Simulation summary

Crystal  Space group  Functional  Result
Y3Fe2B2N3  I4/mmm  DFT-r2SCAN  magnetization 0.31 T; Fermi-level spin polarization -5 %
MgNiI4  P2/m  r²SCAN+U+rVV10 shifted to the HSE06 gap  calculated absorption onset relative to the band gap 0.23 eV; threshold energy for direct absorption of 10 per micrometer 2.99 eV; direct absorption coefficient at 589 nm 0.00 per μm; limiting efficiency of a 0.5-micrometre-thick solar cell based on the direct absorption spectrum 6.2 %
Ca3MoO6  C2/m  DFT-r2SCAN  pressure coefficient of the band gap dE_g/dP 19.1 meV/GPa; calculated volume deformation potential of the band gap aV -2.40 eV; calculated rate of change of the minimum vertical gap with the natural logarithm of volume -2.64 eV; inverse volume compressibility 126 GPa
Ag3Ni3PdO8  C2/m  r²SCAN+U  magnetization 0.053 T; Fermi-level spin polarization -53 %